At the GGA-PBE level, V2Te3 (R-3) (+2% biaxial strain in the (0001) plane, other dimensions held) shows a density of states within about 0.2 eV of the Fermi level of 1.016 states/eV per atom, a spin polarisation near the Fermi level of 94.76 %, a largest spin moment on one atom of 2.083 μB, an energy relative to the unstrained cell of 6.765 meV/atom and a mean in-plane stress, positive in tension of 2.072 GPa.
At the WC level, trigonal C3 Ge3 Si5 Sn1 (P3m1) (+1% [0001] uniaxial strain, lateral dimensions fixed) shows a density of states within about 0.4 eV of the Fermi level of 0.134 states/eV per atom.
At the RPBE level, tetragonal Cu1 Pt2 (I4/mmm) shows a calculated band gap of 0.00 eV.
According to rSCAN, hexagonal P2 S3 Y4 (P-6m2) has a calculated band gap of 0.00 eV.
According to rSCAN, 3R-NbSe2 (R3m) (-4.5% biaxial strain in the (0001) plane) has a density of states within about 0.2 eV of the Fermi level of 0.796 states/eV per atom and a mean Fermi velocity of 2.755 10⁵ m/s.
At the PET-MAD-S 1.6 (machine-learned potential) level, monoclinic Al3 Ga2 In1 N6 (Cm) shows a volume of 11.5 Å³ per atom.
At the GGA-PBE level, tetragonal ordered CoGa0.5Al0.5 (P4/mmm) (+1.6% equibiaxial strain in (100), other strain components zero) shows a lowest optical phonon at the zone centre (negative if imaginary) of 171.3 cm⁻¹.
According to r2SCAN+D3(BJ), monoclinic Mo2 S1 Se2 Te1 (Pm) has a hole mass (harmonic mean over directions) of 1.027 m_e.
According to MACE-MPA-0 (machine-learned potential), hexagonal La2 O3 (P6/mmm) (relaxed from P-62m) has an energy relative to the P-3m1 structure of 239.0 meV/atom.
According to GGA-PBEsol, orthorhombic Ir2 Nb1 O8 Ru1 (Imm2) has a formation energy of -1.41 eV per atom.
According to GGA-PBE, Pt3NiGeSi3 (Pm) (at 7.5 GPa) has a density of states within about 0.2 eV of the Fermi level of 0.264 states/eV per atom.
At the GGA-PBEsol level, In2Ga3Al3N8 (Pm) (-1% biaxial strain in the (001) plane) shows a longest distance from N to its first shell of neighbours of 2.174 Å and a strain normal to the (001) plane of 0.539 %.
At the LDA level, orthorhombic B2 Co1 Fe3 (Fmm2) (ε_biax = +1.6% in the (010) plane) shows a longest distance from B to its first shell of neighbours of 2.141 Å and a strain normal to the (010) plane of -1.083 %.
According to MACE-MPA-0 (machine-learned potential), Ti2PtZn (P4/mmm) has an elastic constant C11 of 134.7 GPa, an elastic constant C12 of 141.9 GPa, an elastic constant C13 of 112.7 GPa, an elastic constant C33 of 176.6 GPa and an elastic constant C44 of 70.25 GPa.
At the r²SCAN level, hexagonal Al3 C5 Hf3 (P63/mmc) (ε_biax = +1% in the (0001) plane) shows a density of states within about 0.4 eV of the Fermi level of 0.077 states/eV per atom.
At the GGA-PBE level, Fe7Ni (Im-3m) (+3% uniaxial strain along [110], other dimensions held) shows a density of states within about 0.2 eV of the Fermi level of 0.889 states/eV per atom, a spin polarisation near the Fermi level of -33.02 %, a largest spin moment on one atom of 2.624 μB, an energy relative to the unstrained cell of 7.392 meV/atom and a uniaxial stress, positive in tension of 7.294 GPa.